{"formula": "amorphous InGaZnO4 (a-InGaZnO4)", "case": "O atom (bonded to 1 In and 2 Ga; 2.37 Å from the defect) at an O vacancy (charge 0; the missing O was bonded to 3 In and 1 Ga; nearest metals Ga at 1.4 Å, In at 1.9 Å, In at 2.2 Å, In at 2.6 Å and Ga at 3.4 Å)", "xc": "r²SCAN", "remark": "not checked against measurements; a learned potential made the glass; with the core hole its sign may differ", "initial-state oxygen 1s core-electron binding energy minus its mean value in the film without defects [eV]": 0.58, "initial-state O 1s core-level binding energy shift relative to the same atom in the defect-free structure [eV]": 0.15}
{"formula": "amorphous In-Ga-Zn oxide (In:Ga:Zn = 3:1:1)", "case": "O atom (bonded to 3 In and 1 Zn; 3.25 Å from the defect) at an O vacancy (charge +2; the missing O was bonded to 2 In and 2 Zn; nearest metals In at 2.2 Å, In at 2.3 Å, Zn at 2.4 Å, Zn at 2.8 Å and Zn at 3.0 Å)", "xc": "r²SCAN", "remark": "not checked against measurements; a learned potential made the glass; without the cell's charged background, about 0.2 eV higher per unit of positive charge; with the core hole its sign may differ", "initial-state oxygen 1s core-electron binding energy minus its mean value in the film without defects [eV]": -0.07, "initial-state O 1s core-level binding energy shift relative to the same atom in the defect-free structure [eV]": 0.19}